First-principles data

formula & symmetry & functional & result \\
\hline
Sr₂ZnO₃ & C2/c, no. 15 & the study of doping limits (r2SCAN, against HSE06's band edges) & n-type doping limit below the conduction band minimum 0.63 eV; Fermi-level limit for hole doping, measured upward from the top of the valence band 0.39 eV; lower of the n-type and p-type doping limits 0.39 eV \\
MgCd₃Te₄ & P4̄3m, no. 215 & the study of doping limits (r2SCAN+rVV10, against HSE06's band edges) & n-type doping limit below the conduction band minimum -0.07 eV; Fermi-level limit for hole doping, measured upward from the top of the valence band 0.02 eV \\
Ac4O3I4 & Pmm2 & the study of doping limits (r2SCAN+rVV10, against HSE06's band edges) & n-type doping limit below the conduction band minimum -0.41 eV \\
Sm₄Cd₂PdPtO₁₂ & R3, no. 146 & the study of doping limits (r2SCAN, against HSE06's band edges) & n-type doping limit below the conduction band minimum 1.22 eV; Fermi-level limit for hole doping, measured upward from the top of the valence band 0.76 eV; lower of the n-type and p-type doping limits 0.76 eV \\